First-principles data

1. monoclinic BaBiO3 [C2/m], +3% biaxial strain in the (001) plane: DFT-r2SCAN strain energy E$_{s}$ 15.75 meV atom⁻¹, mean in-plane stress (negative in compression) 5.163 GPa
2. SiGeO$_{4}$ [I$\bar{4}$, tetragonal]: GW (G0W0@HSE06) absorption edge at α = 10 μm⁻¹ 9.755 eV, R at 589 nm 3.404 %, optical constant n at 589 nm 1.452, extinction coefficient at 589 nm 0.000, optical constant n at 193 nm 1.528, extinction coefficient at 193 nm 0.000
3. Cu$_{5}$InF$_{8}$ [R$\bar{3}$m, rhombohedral]: DFT-r2SCAN mass per unit volume 5.311 g cm⁻³, average nearest-neighbour interatomic distance 2.066 Å, lattice parameter along the a axis 5.977 Å, mean first-shell distance ⟨R⟩ for the Cu site 2.210 Å
4. Tl5Br4I [C2/m]: DFT-r2SCAN ΔE$_{f}$ -1.02 eV atom⁻¹